First-principles data

1. Pd3Ag7 [P-1], Pt substituting for Ag (site 3 of 4), 1 in 21: PBEsol density of states within about 0.4 eV of the Fermi level 0.342 states/eV per atom
2. BaCaZn2Ga2 [P-3m1], Cd substituting for Ga, 1 in 8: vdW-DF-cx density of states within about 0.4 eV of the Fermi level 0.556 states/eV per atom